Simulation summary

Formula	Space group	Case	Functional	Result
Fe2CoGe	F-43m	Bi substituting for Co, 1 in 8	DFT-r2SCAN	substitution energy 4.28 eV
titanium nickel germanide TiNi₆Ge₆	P6/mmm	(101̄1) face, thickness t = 7.5 Å	DFT-PBEsol	work function 4.77 eV